Calculated properties

Q: What does r2SCAN meta-GGA give for As substituting for Si at the Σ5 (310)[001] symmetric tilt grain boundary in diamond-cubic Si (substituting for Si 1.0 Å from the boundary plane, charge +1, one solute atom per 0.94 nm²) (remark: not checked against measurements; no finite-size charge correction)?
A: The dopant or impurity segregation energy, bulk Si substitutional site as zero (negative if trapped) is -0.04 eV.